DFT results

Formula, Space group, Method, Volume [Å³/atom]
La2TiAu4O2, P4/mmm, r²SCAN, 20.8
ordered Ga0.5Al1.5O3, "Pc, monoclinic", r²SCAN, 8.8